r2SCAN gives the La6MoO12 (21-31) surface (space group R-3) (O termination above O and 2 O) an out-of-plane displacement of outer oxygen atoms (positive away from the slab centre) of -0.40 angstrom. r2SCAN with HSE06 band edges gives Ti vacancy in CaHfTi2O7 (space group P-1) (site 2i at 0.08 0.48 0.25) an E(3−/4−) - E_VBM of 1.78 eV and an E_CBM - E(3−/4−) of 2.85 eV. r2SCAN+rVV10 predicts that AlSb2S4Br (space group C2/m) has an E_f of -0.67 eV/atom. r2SCAN predicts that the vacancy-Ga pair (V_O–Ga_In) in bixbyite In2O3 (space group Ia-3) has a lowest calculated energy vs. the NN pair (charge +2, separation 3.83 Å) of 0.62 eV, a lowest calculated energy vs. the NN pair (charge +2, separation 4.03 Å) of 0.57 eV, a lowest calculated energy vs. the NN pair (charge +2, separation 4.28 Å) of 0.58 eV, a lowest calculated energy vs. the NN pair (charge +2, separation 4.3 Å) of 0.55 eV, a lowest calculated energy vs. the NN pair (charge +2, separation 4.31 Å) of 0.61 eV and a lowest calculated energy vs. the NN pair (charge +2, separation 4.34 Å) of 0.56 eV. r2SCAN with HSE06 band edges predicts that a C-on-O substitution in Ge3O4 (space group P42/mbc) (site 8h at 0.1 0.62 0) (remark: further charges may be stable) has a number of unpaired electrons per defect of charge 0 of 0.00, a number of unpaired electrons per defect of charge -1 of 1 and a number of unpaired electrons per defect of charge -2 of 0.00. HSE06 predicts that P_i diffusion in zinc-blende ZnSe (-1 charge state) (remark: this method missed its lab check) has an energy barrier for migration in three dimensions of 0.78 eV. r2SCAN predicts that a neutral In vacancy in AgInS2 (space group R-3m) (In-rich) has a formation energy without structural relaxation of 4.22 eV. r2SCAN with HSE06 band edges predicts that a Ga-site vacancy in Ga(IO3)3 (space group P63) (remark: further charges may be stable) has a number of unpaired electrons per defect of charge +1 of 2, a number of unpaired electrons per defect of charge 0 of 1 and a number of unpaired electrons per defect of charge -3 of 0.00.